Within r²SCAN, amorphous Fe₀.₅₁Co₀.₁₄Ta₀.₁P₀.₂₅ (remark: a learned potential made the glass) is found to have a mass per unit volume of 8.517 g/cm^3, an average coordination number Z of 11.8, a bond length (mean) of 2.575 Å and an energy of formation from the elements of -0.200 eV per atom.
Within a learned potential, amorphous Si₀.₅₇La₀.₃₆Ti₀.₀₇O₁.₈₂ is found to have a density (d) of 3.912 g/cm^3, a total atomic number density of 67.47 atoms/nm³ and an average cation coordination number of 5.212.